Calculated properties

Compound  Symmetry  System  measured  Method  Result
tetragonal Al₄Rh₄Ba  P4/nmm  -  -  r2SCAN+rVV10  ΔH_f -1.0 eV per atom
monoclinic Tl₃SbTeS₂(110) surface  Cm  -  -  r2SCAN+rVV10  depth of the valence band maximum below the vacuum level in semilocal DFT 4.43 eV; semilocal EA 3.57 eV
orthorhombic Th₂MnN₃  Immm  -  density 10.796 g/cm³ (from lattice constants)  r2SCAN meta-GGA  ρ_calc 10.76 g/cm^3; energy above the lowest-energy combination of other phases -15 meV/atom; atomisation energy per atom 6.48 eV per atom; electronic DOS g(E_F) 0.25 per eV per atom
Zr12Co15Al32  P4/mmm  neutral Co vacancy, Co-rich  -  GGA-PBEsol  formation energy 1.0 eV
Rb2HgH4  Fddd  (010) surface  -  r2SCAN meta-GGA  surface energy σ 0.2 J/m^2
MnPd15Se32  P1  -  -  r2SCAN+rVV10  shear modulus 22 GPa; tensile modulus 57 GPa
Hf12C8As5  P-6m2  -  -  r2SCAN meta-GGA  net magnetization 0.0 Bohr magnetons per atom
triclinic AgBF₆  P1̄  -  -  HSE06 hybrid DFT  calculated band gap E_g 2.0 eV
cubic AlBiSr₂O₆  Fm3̄m  -  -  HSE06 hybrid DFT  calculated direct band gap 1.89 eV
monoclinic CuH₂S₂O₈  P2₁/c  -  -  r2SCAN+U+rVV10  ρ_calc 3.06 g/cm^3
CsScC6Te2  P21/m  -  -  r2SCAN+rVV10  bulk modulus B 50 GPa
rhombohedral W₄Ti₁₄B₄C₁₇(0001) surface  R3̄m  -  -  GGA-PBEsol  electron work function 6.5 eV
Zr2TaWC3N  P3m1  -  -  r2SCAN meta-GGA  ρ_calc 10.78 g/cm^3; atomisation energy per atom 7.76 eV per atom; electronic DOS g(E_F) 0.03 per eV per atom
triclinic Ta₃Sb₅O₁₆  P1̄  -  -  GGA-PBEsol  calculated band gap E_g 1.9 eV
tetragonal W₂KO₄F₅(001) surface  I4̄2m  -  -  r2SCAN+rVV10  semilocal EA 5.23 eV; depth of the valence band maximum below the vacuum level in semilocal DFT 9.30 eV
triclinic ordered Cd₀.₂₅Zn₀.₇₅In₀.₅Al₀.₅AsS  P1  -  -  DFT-LDA  ΔH_f -0.5 eV per atom
monoclinic ordered CsTe₀.₇₅Se₀.₂₅  P2/m  -  -  r2SCAN+rVV10  ΔH_f -1.1 eV per atom
orthorhombic CuEr₂KS₄(011) surface  Cmcm  -  -  r2SCAN meta-GGA  surface energy σ 0.7 J/m^2
Rb2Li3CuSeS2  C2/m  -  -  HSE06 hybrid DFT  calculated band gap E_g 2.3 eV
Zr3InC2Sb  R3m  -  -  r2SCAN meta-GGA  shear modulus 67 GPa; tensile modulus 170 GPa
tetragonal YBa₂O₃F  P4/nmm  -  -  r2SCAN meta-GGA  r2SCAN high-frequency relative permittivity 3.47
Cs3AlO3  C2/m  -  -  r2SCAN meta-GGA  calculated direct band gap 3.35 eV
orthorhombic Al₇Zn₂Na₂P₉  Imm2  -  -  r2SCAN+rVV10  V/N 21 Å3/atom
NaTl4Nb3O14  R-3m  -  -  r2SCAN meta-GGA  net magnetization 0.0 Bohr magnetons per atom